Simulation summary

Calculations on Zn3InGaO6 (R3m) with WC yield a volume per atom of 12 Å3/atom.
Calculations on PtPd2NiSi4 (Pm) with LDA yield a volume per atom of 14 Å3/atom.